First-principles data

mBJ gives MgCdGe2As4 [I-4, No. 82] a calculated minimum direct energy gap of 1.109 eV.
DD-r2SCANH gives Si2N2O [Cmc21] (+0.8% biaxial strain in the (100) plane) a calculated minimum direct energy gap of 8.055 eV.